| formula | space group | case | theory | result | experiment |
|---|---|---|---|---|---|
| trigonal BaBe₂ZnB₂O₆F₂ | P3̄ | - | HSE06+BSE | binding energy of the lowest direct exciton 1.226 eV; refractive index at 589 nm with excitons 1.759 | - |
| monoclinic LiH₃O₂ | C2/m | -1.5% isotropic strain within the (001) plane | HSE06+BSE | binding energy of the lowest direct exciton 1.288 eV; energy of the lowest bright exciton 5.827 eV; refractive index at 589 nm with excitons 1.581 | unstrained LiH3O2 (monoclinic, C2/m): refractive index = 1.46 (at 589 nm, least principal value, 298 K) |